Simulation summary

crystal & symmetry & method & ΔE$_{g}$ (smallest vertical gap minus band gap, HSE06 with SOC) [eV] & decrease in the HSE06 bandgap on including SOC [eV] \\
\hline
PdGeS & Pca2$_{1}$, #29 & HSE06 with spin-orbit coupling & 0.46 & 0.01 \\
Ca2Sb2S5 & P21/c & HSE06 with spin-orbit coupling & 0.00 & 0.05 \\
CuAu-I ordered InGaAs$_{2}$ & P-4m2, #115 & HSE06 with spin-orbit coupling & 0.00 & 0.12 \\
CdAl$_{2}$O$_{4}$ & R-3, #148 & HSE06 with spin-orbit coupling & 0.05 & 0.00 \\
Cd$_{4}$Te$_{3}$S & Pmm2, #25 & HSE06 with spin-orbit coupling & 0.00 & 0.21 \\
ZnSnAsP & I2$_{1}$2$_{1}$2$_{1}$, #24 & HSE06 with spin-orbit coupling & 0.00 & 0.07 \\
PtTe$_{2}$Cl$_{6}$ & P-1, #2 & HSE06 with spin-orbit coupling & 0.36 & -0.01 \\
CaAl$_{2}$O$_{4}$ & P2$_{1}$/m, #11 & HSE06 with spin-orbit coupling & 0.00 & 0.00 \\